First-principles data

With r2SCAN+rVV10, for the best-conducting or the mean polarisation, we obtain for HgTaS2 (P63/mmc) a lowest plasmon resonance energy (max-conductivity or avg. polarization) of 1.20 eV. With r2SCAN+rVV10, we obtain for K3NaV2O7 (C2/m) a volumetric mass density of 2.89 g/cm³, an energy relative to competing phases of -18 meV atom⁻¹ and a cohesive energy of 5.09 eV per atom. With DFT (r2SCAN), we obtain for Na$_{2}$TiSi$_{2}$O$_{7}$·2H$_{2}$O (No. 5) an atomic volume of 10 Å^3/atom. With DFT (r2SCAN), we obtain for KMo$_{3}$S$_{3}$ (No. 176) an ω$_{p}$,mid/ω$_{p}$,max (principal values) of 0.01, a mean interband contribution to Im ε between 800 and 2500 nm of 0.2, a ⟨σ$_{abs}$⟩/V over the 700–1350 nm band for a small sphere in H₂O of 0.9 μm² per μm³ and a ⟨σ$_{abs}$⟩/V over the 400–700 nm band for a small sphere in H₂O of 4.9 μm² per μm³. With DFT-PBE, we obtain for Au2HgTl2Bi (Fmm2) a ΔH$_{f}$ of 0.0 eV per atom. Calculations on RbPdNbS3 (Cmcm) with DFT (r2SCAN) yield a volumetric mass density of 4.82 g/cm³, a cohesive energy of 4.38 eV per atom and a D(E$_{F}$) of 0.282 per eV per atom. With r2SCAN, averaged at 300 K, we obtain for CaAlSnN$_{3}$ (No. 160) a mean hole effective mass m$_{h}$* of 1.93 m₀. Calculations on LaPtSn (I41md) with a learned potential, which relaxed it where DFT didn't yield a volume after relaxation with a machine-learning potential only of 25.23 Å^3/atom, a ΔE$_{f}$ (MLIP-only relaxation) of -1.020 eV per atom and an energy relative to competing phases after MLIP-only relaxation of 112 meV atom⁻¹. Calculations on Na$_{2}$TeO$_{4}$ (No. 55) (window: 50 150) with DFT (r2SCAN) yield a wavenumber of the most intense infrared band in the 50–150 cm⁻¹ region of 89 1/cm, an I$_{IR}$ of the most intense line in the range 50–150 cm⁻¹ of 9 km/mol per formula unit, a total IR intensity per unit volume between 50 and 150 cm⁻¹ of 0.12 km/mol per Å³, an IR intensity ratio I$_{max}$(50–150 cm⁻¹)/I$_{total}$(full spectrum) of 0.0 % and a highest zone-centre vibrational wavenumber excluding the longitudinal-optical (LO) shift of 799 1/cm. With DFT-PBEsol, we obtain for Sc$_{2}$ON (No. 123) an electron-phonon resistivity at room temperature along the direction of highest conductivity of 10.41 uOhm cm, a resistivity anisotropy ρ$_{max}$/ρ$_{min}$ of 1.11, an electron-phonon resistivity at 77 K in the Ziman approximation of 0.37 uOhm cm, a phonon-limited (1/ρ)(dρ/dT) at room temperature of 0.49 % per K, a Drude scattering time τ at room temperature of 12.6 fs and a ħω_p (PBEsol) of 5.90 eV. Calculations on Pb2SnF6 (P21/c) with r2SCAN+rVV10 (remark: without LO-TO splitting) yield a highest Γ-point phonon frequency of 440 1/cm. With DFT (r2SCAN), we obtain for CdBrF (No. 129) a ΔH$_{f}$ of -1.7 eV per atom. With DFT (r2SCAN), we obtain for ScHf$_{2}$ZrN$_{4}$ (No. 123) a ΔH$_{f}$ of -2.0 eV per atom. With HSE06+D3, we obtain for HgIn$_{2}$Se$_{4}$ (No. 115) a net spin moment of 0.0 μB per atom. Calculations on Ba3SnO (Imma) with r2SCAN+rVV10 yield a ΔH$_{f}$ of -1.7 eV per atom. Calculations on ordered Sr$_{0.5}$Ca$_{3.5}$Pd (No. 99) with r2SCAN, from the optical spectrum yield a ħω_p (Drude) of 2.76 eV.